Simulation summary

compound, space group, system, functional, remark, result
o-hafnium dioxide, Pca2_1, "complex of a substitutional C impurity at the O site and a substitutional N impurity at the O site, ground-state structure at each charge state q", DFT-HSE06, not checked against measurements, relaxation volume (charge 0) 3.2 Å³
sapphire (aluminium oxide), -, "complex of a substitutional Ge impurity at the Al site and a substitutional Zn impurity at the Al site, ground-state structure at each charge state q", DD-r2SCAN, not checked against measurements, relaxation volume (charge 0) 5.9 Å³; slope of the formation energy with tensile biaxial strain in the (001) plane (charge 0) -179 meV/%; slope of the formation energy with tensile strain under uniaxial stress along [100] (charge 0) -63 meV/%